DFT results

According to rev-vdW-DF2, the step HCOOH* + O* → HCOO* + OH* on Mo(110) with a preadsorbed O coverage of 10.7 nm⁻² (1.12 nm² cell) (remark: the layer has a lower arrangement that the search missed) has an O-H bond length in the transition state (breaking bond) of 1.30 Å, a transition-state H–O distance for the bond being formed of 1.16 Å, an imaginary frequency of the transition state (magnitude, rigid slab) of 507 1/cm, a Q_ads^TS (Bader, net) of -1.15 e and a change in forward activation energy on including zero-point energy of -0.11 eV.
According to rev-vdW-DF2, the surface step HCOOH* + Cl* → HCOO* + HCl* on the (0001) face of ruthenium has an O-H bond length in the transition state (breaking bond) of 1.56 Å, a transition-state H–Cl distance for the bond being formed of 1.38 Å, an imaginary frequency of the transition state (magnitude, rigid slab) of 41 1/cm, a Q_ads^TS (Bader, net) of -0.58 e and a change in forward activation energy on including zero-point energy of -0.10 eV.